compound, method, E(²E) [eV], Stokes shift (4T2) [eV], photon energy of the emitted light [eV]
Cs2NaAlCl6 doped with trivalent molybdenum, "embedded-cluster CASCI(3,5) on r2SCAN orbitals", 1.257, 0.530, 1.257
Cr³⁺-doped Cs2NaInF6 at 2 GPa, our DFT code and PySCF (periodic CASCI), 1.944, 0.497, 1.340
Cr³⁺-doped K2NaAlF6 at 8 GPa, VASP and PySCF (embedded CASSCF), 2.440, 0.272, 1.840